Calculated properties

LDA on r2SCAN+rVV10 geometries predicts that a free-standing (112)-oriented anatase TiO₂ film (I41/amd, 6 cation layers thick) (surface peroxide formed by adding 1 O to each face of the 29 Å² cell) (remark: not checked against measurements; these methods wrongly put other TiO2 phases below rutile) has a relative energy (bulk P42/mnm rutile plus free O₂ at 0 K taken as zero) of 283.1 meV per cation and an energy of the bulk counterpart above bulk rutile (P42/mnm) of -35.8 meV per cation.